First-principles data

According to PBE+U, the zinc chromium manganese oxide Zn<sub>2</sub>CrMn<sub>2</sub>O<sub>8</sub> in No. 31 has an average volume per atom of 10.7 Å³ per atom.
At the revPBE level, the tin lead germanide SnPb<sub>5</sub>Ge<sub>6</sub> in No. 115 shows an average volume per atom of 33.5 Å³ per atom.
According to PBEsol, the zirconium tungsten titanium silicide ZrW<sub>2</sub>TiSi<sub>4</sub> in No. 6 has a lattice parameter a of 4.895 angstrom, a length of lattice vector b of 3.948 angstrom, a c-axis lattice parameter of 6.140 angstrom, a mass density of 8.665 g/cm3, an average nearest-neighbor distance of 2.513 angstrom and a lattice angle β of the conventional cell of 91.09 deg.
According to PBEsol, ThIrAl intermetallic in No. 189 has an E<sub>f</sub> of -0.93 eV per atom.
At the r2SCAN level, Y<sub>2</sub>GaBN<sub>4</sub> in No. 6 (remark: doubtful) shows a hole conductivity effective mass (directional harmonic mean) of 0.704 m_e.
At the PBEsol level, the titanium selenide Ti<sub>3</sub>Se<sub>4</sub> in No. 12 (+3% shear strain between [001] and [010]) shows a DOS within ~0.2 eV of E<sub>F</sub> of 0.842 states/eV per atom, a largest atomic spin magnetic moment of 0.000 μB, an E<sub>strained</sub> − E<sub>unstrained</sub> of 2.653 meV per atom and a shearing stress (τ) of 1.518 GPa.
At the PBE level, IrCuAl4 in P4/mmm shows a DOS within ~0.2 eV of E<sub>F</sub> of 0.410 states/eV per atom.
At the HSE06@PBE level, strontium aluminum tantalate (Sr<sub>2</sub>AlTaO<sub>6</sub>) in No. 123 (+1% uniaxial strain along [100], other dimensions held) shows a computed minimum direct energy gap of 3.565 eV.